rev-vdW-DF2 predicts that an ordered monolayer of the thiol C8H18S (R-SH → RS* + ½ H2, R = octyl) on clean Cu(100) single-crystal surface (4.51 molecules/nm², 2 per cell) (remark: not checked against measurements) has a bare-surface work function Φ_0 of 4.81 eV.

optB88-vdW on rev-vdW-DF2 geometries gives an ordered monolayer of the alkyne C8H6 (R-C≡CH → RCC* + ½ H2, R = phenyl) on bare W(110) (3.54 molecules per nm², 1 per cell) (remark: not checked against measurements; noisy by about 0.05 eV) a bare-surface work function Φ_0 of 5.05 eV.

optB88-vdW on rev-vdW-DF2 geometries gives an ordered monolayer of the amine C8H19N (R-NH2 → RNH2*, R = octyl) on clean Mo(110) single-crystal surface (3.58 molecules/nm², 1 per cell) (remark: not checked against measurements; noisy by about 0.05 eV) a bare-surface work function Φ_0 of 4.85 eV.

BEEF-vdW on rev-vdW-DF2 geometries gives an ordered monolayer of the thiol C6H5F9S (R-SH → RS* + ½ H2, R = 1H,1H,2H,2H-perfluorohexyl) on clean Ag(111) single-crystal surface (2.32 molecules/nm², 1 per cell) (remark: not checked against measurements) a bare-surface work function Φ_0 of 4.65 eV.

optB88-vdW on rev-vdW-DF2 geometries gives an ordered monolayer of the amine C6H7N (R-NH2 → RNH2*, R = phenyl) on clean Co(0001) single-crystal surface (3.81 molecules/nm², 2 per cell) (remark: not checked against measurements; noisy by about 0.05 eV) a bare-surface work function Φ_0 of 5.24 eV.

optB88-vdW on rev-vdW-DF2 geometries predicts that an ordered monolayer of the thiol C8H18S (R-SH → RS* + ½ H2, R = octyl) on clean Ru(0001) single-crystal surface (4.54 molecules/nm², 2 per cell) (remark: not checked against measurements; noisy by about 0.05 eV) has a bare-surface work function Φ_0 of 5.32 eV.